First-principles data

[rev-vdW-DF2] pristine GaN(10-10), ordered monolayer of the sulfonic acid C18H38O3S (R-SO3H → RSO3* + H*, R = octadecyl, H* on a surface anion), coverage 3.04 molecules nm⁻², 1 per surface cell (remark: this kind of calculation missed its lab check; such tilts were far too large): tilt angle of the tails relative to the surface normal = 54 deg
[rev-vdW-DF2] CH3NCH2 adsorbate on RhSi(011) in the MnP structure type (axis setting b < a < c), Si-terminated and precovered with 12.6 Si atoms per nm², slab area 1.58 × 10⁻¹⁴ cm² per cell (remark: the surface itself rearranges; the search may have missed a lower arrangement of the layer): adsorbate net charge from Bader charge analysis = -1.51 e, adsorbate-induced work function change = -0.29 eV, top harmonic vibrational frequency of the adsorbed species = 3014 cm⁻¹